First-principles data

Q: What does r²SCAN give for N1 Tc1 (space group Pm3̄m)?
A: The G is 175.4 GPa and the tensile modulus is 451 GPa.